{"formula": "MgZn2O3", "case": "(010) film, about 15 Å thick ({110} on the underlying cubic axes), with Co for the outermost Zn", "xc": "DFT (PBE)", "highest spin magnetic moment among all atomic sites [μ_B]": 2.235}